First-principles data

compound & space group & system & theory & remark & result \\
\hline
ScAl & Pm-3m & free-standing 0.95 nm thick (110) film, 4 atomic layers & DFT (r2SCAN) & this method missed its lab check on elements' work functions & Φ 3.46 eV \\
H-covered Ag(111) at a coverage of 1.2 H atoms/nm², starting from the clean surface & - & periodic surface cell, 0.86 nm² in area & RPBE//r2SCAN+rVV10 & r2SCAN+rVV10 missed its lab check on level shifts & surface work function 4.29 eV; Φ(modified) − Φ(unmodified) 0.03 eV \\
S-covered Al(100) at a coverage of 9.4 S atoms/nm², starting from the clean surface & - & periodic surface cell, 1.27 nm² in area & rev-vdW-DF2//r2SCAN+rVV10 & a rebuilt layer, which a real surface needn't reach; r2SCAN+rVV10 missed its lab check on level shifts & surface work function 4.89 eV; Φ(modified) − Φ(unmodified) 0.45 eV \\
CoAl & No. 221 & free-standing wire, 1.74 nm across and running along [110],, wire stoichiometry Al42Co42, 84 atoms in the 1D unit cell & r2SCAN on rescaled PBEsol geometries & this method missed its lab check on elements' work functions & Φ 4.29 eV \\
NbSi2 & No. 180 & freestanding 1.2 nm thick membrane with (10-10) surface orientation, made, 17 atomic layers, symmetric Si termination, as-cut d_12 = 0.66 Å to the subsurface Si layer & DFT (r2SCAN) & this method missed its lab check on elements' work functions & Φ 4.43 eV \\
CoSi2 & Fm-3m & free-standing 1.24 nm thick (100) film, 9 atomic layers, both faces Si-terminated, with 7.1 O atoms/nm² adsorbed in an ordered layer on the top face & RPBE on rescaled r2SCAN geometries & this method missed its lab check on elements' work functions & mean work function φ (upper and lower surfaces) 4.78 eV \\
TaN & Fm-3m & free-standing 0.66 nm thick (100) film, 3 atomic layers & DFT (r2SCAN) & this method missed its lab check on elements' work functions & Φ 3.32 eV \\
Co & No. 194 & freestanding 1.19 nm thick membrane with (0001) surface orientation, made, 6-atomic-layer slab, ordered Cl adsorption on the top side at a coverage of 9.6 × 10¹⁴ atoms/cm² & r2SCAN on rescaled PBEsol geometries & this method missed its lab check on elements' work functions & mean work function φ (upper and lower surfaces) 4.86 eV \\